Q: What does HISS give for carbon substituting for oxygen near the interface of amorphous SiO2 on amorphous InGaZnO4 (in the amorphous SiO2, 1.2 Å away from interface 1) (remark: one site in one model; a metastable level in HSE06; the same calculation in HSE06 missed its lab check)?
A: The ε(+1/0) − E_VBM, a-InGaZnO4 is 2.40 eV and the ε(0/-1) − E_VBM, a-InGaZnO4 is 3.49 eV.